1. PbGe in Pmma: DFT-HSE06 calculated bandgap 0.0 eV
2. Cu2 V1 Zn1 in P4/mmm, no. 123: DFT-r2SCAN calculated bandgap 0.0 eV